DFT results

r2SCAN+SOC run on LaBrClI in Pm, +3.38% shear strain between [100] and [010] finished: energy relative to the unstrained structure = 2.434 meV/atom, shear stress = 0.712 GPa
HSE06 run on LiMgAgTe2 in I-4m2 finished: electron band mass = 0.16 m0
HSE06 run on HfPdGa in P-6m2 (remark: without LO-TO splitting) finished: maximum zone-center phonon frequency (no LO-TO splitting) = 227 cm^-1
LDA run on Mg4SSe3 in Cm (remark: doubtful: it includes the strain energy of another functional's geometry) finished: enthalpy of formation = -1.3 eV/atom
PET-OMat-S (machine-learned potential) run on Mg2ZnBe3As3H3 in R3 finished: highest zone-center phonon frequency of the computed cell = 1564 cm^-1
PBEsol run on Zr2Si3 in Fdd2 finished: ρ(300 K) = 74 μΩ cm
HSE06 run on MoSi2-type Au2Al, -0.8% uniaxial strain along [110] finished: D(E) averaged from about 0.2 eV below to about 0.2 eV above EF = 0.207 states/eV per atom, average Fermi velocity = 13.09 10⁵ m/s, energy relative to the unstrained structure = 0.245 meV/atom, σ (uniaxial, tension positive) = -0.531 GPa
Stillinger-Weber (force field) run on ordered ZnSe0.2Te0.8 in I-4m2 finished: elastic modulus C44 = 27.58 GPa, Poisson's ratio νH in the Hill approximation = 0.324, polycrystalline longitudinal sound velocity = 4.034 km/s, vt (polycrystal) = 2.059 km/s, θD from elastic constants = 228.3 K